According to rev-vdW-DF2, TaCoTe5 [Cmcm] has a computed band gap of 0.00 eV.
According to r2SCANh, Pb3Be3S2Se4 [Cm] has a computed band gap of 1.70 eV.
At the HSE06+D3 level, IBr3 [P-1] (at 4 GPa) shows a computed band gap of 1.80 eV.
At the mTASK level, Ca2CdO3 [Immm] shows a computed band gap of 3.69 eV.
At the r²SCAN level, SrGe2I6 [C2/m] (+2% biaxial strain in the (001) plane, other dimensions held) shows a computed band gap of 2.46 eV.
At the HSE level, CoPt3Ni4 [Imm2] (+2% biaxial strain in the (100) plane) shows a computed band gap of 0.00 eV.
According to HSE, K2SrCd2Te4 [C2/m] (-2.4% equibiaxial strain in (010), other strain components zero) has a computed band gap of 2.00 eV.
At the HISS+SOC level, La2Ag2AlInGa4 [Pmm2] shows a computed band gap of 0.00 eV.
According to HSE06+D3, C6H12N3OP [R3m] (at 4 GPa) has a computed band gap of 5.47 eV.
At the rSCAN level, InGaAs2 [P3m1] ((10-10) biaxial strain, ε = +1.6%) shows a computed band gap of 0.00 eV. In experiments on Ga0.5In0.5As (alloy, F-43m), the band gap is 0.72 eV (polycrystal, 300 K, direct, n = 5e16 to 2.5e18 cm-3, photoconductivity).
At the HSE level, Pb5SnS6 [P2/m] shows a computed band gap of 0.51 eV.
At the HSE06+D3 level, C6Br4O6Ru2 [C2/m] shows a computed band gap of 3.55 eV.